According to DD-PBE0 on HSE06 geometries, Os on Ga's site in InGaZnO4 (P2/m) (Ga and Zn ordered in rows, charge 0, spin 3/2, about Cs symmetry, nucleus: Os with 5 O at 1.95 to 2.22 Å, part of the defect and with the most spin) (remark: transition-metal guests' couplings missed their lab check; the orbital term is left out, and may be large; the isotropic part lacks core polarization) has an Os-189 anisotropic HFCC b (A∥ = a + 2b) of -31.9 MHz.